First-principles data

Bi2SnF8 (bismuth tin fluoride) in C2/m by r2SCAN + SOC → valence-band spin splitting 0.00 meV, spin-splitting parameter α of the valence band 0.00 eV Å, spin splitting ΔCB 0.00 meV, conduction band spin splitting parameter αc 0.00 eV Å
MnAlSi (manganese aluminum silicide) in Pnma by r2SCAN + SOC → valence-band spin splitting 0.00 meV, spin-splitting parameter α of the valence band 0.00 eV Å, spin splitting ΔCB 0.00 meV, conduction band spin splitting parameter αc 0.00 eV Å